First-principles data

Task: estimate the r²SCAN result for PbSiSe3 (space group R3m) ((0001) plane strained biaxially by +1.6%).
Answer: DOS near EF (about ±0.2 eV) 0.244 states/eV per atom

Task: estimate the optB88-vdW result for 3R-TaS2 (space group R3m).
Answer: DOS near EF (about ±0.2 eV) 0.773 states/eV per atom and Fermi velocity averaged over the Fermi surface 2.582 10⁵ m/s

Q: What does vdW-DF2 give for HfAuGe (space group I4/mmm)?
A: The DOS near EF (about ±0.2 eV) is 0.265 states/eV per atom.

Task: estimate the PBEsol result for tantalum niobium carbide (TaNbC2) (space group R-3m).
Answer: DOS near EF (about ±0.2 eV) 0.336 states/eV per atom and Fermi velocity averaged over the Fermi surface 7.686 10⁵ m/s

Q: What does PBE give for a 2D slab of tin vanadium selenide (Sn2VSe6) (strained +1.5% along both in-plane axes)?
A: The DOS near EF (about ±0.2 eV) is 0.491 states/eV per atom, the spin polarization near the Fermi level is 52.19 %, the highest spin magnetic moment among all atomic sites is 1.019 μ_B, the elastic strain energy is 3.362 meV per atom and the average in-plane stress σ2D (+ tensile, − compressive) is 0.952 N/m.

Q: What does r²SCAN give for a 2D slab of NbSe2 (niobium(IV) selenide)?
A: The DOS near EF (about ±0.2 eV) is 0.897 states/eV per atom.

Q: What does SCAN give for ZrW2Mo (space group P2/m) (at 5 GPa)?
A: The DOS near EF (about ±0.2 eV) is 0.743 states/eV per atom and the Fermi velocity averaged over the Fermi surface is 5.132 10⁵ m/s.

Q: What does PBEsol give for magnesium titanium hydride (MgTiH3) (space group Cmcm) (constrained to the MgZrH3 lattice)?
A: The DOS near EF (about ±0.2 eV) is 0.384 states/eV per atom.